DFT results

[DFT-r2SCAN] RhRu7 [P-6m2], P = 10 GPa: calculated E_gap = 0.00 eV